Q: What does GGA-PBEsol give for a triangular cobalt adatom island (15 atoms) on the (0001)-oriented surface of Co (cobalt) [P63/mmc, No. 194] (non-reconstructed, single atomic layer continuing the substrate stacking, 6×6 surface unit cell, B-step terminated (triangular microfacets))?
A: The E_unrelaxed − E_relaxed is 0.67 eV, the mean intra-island bond length is 2.410 Å, the average height above the clean terrace is 1.88 Å and the average atomic magnetic moment in the island is 1.78 Bohr magnetons.